First-principles data

Compound & Case & Method & Remark & Energy change on adsorption of the intact molecule (negative if bound) [eV] \\
\hline
amorphous SiO₂ surface bearing 4.1 OH groups per nm² & tetrakis(dimethylamido)hafnium adsorbed on a full inhibitor layer of butyltrihydroxysilane (bound by Si(nBu)(OH)3 + H* → SiC4H11O2* + H2O; 2.8 per nm²), less one molecule per cell,, lateral cell area: 1.45 nm² & HSE06-D3(BJ)//r²SCAN+rVV10 & not checked against measurements; a better pose may have been missed; one patch of a glass that a learned potential made; the slab has a lower form & -1.03 \\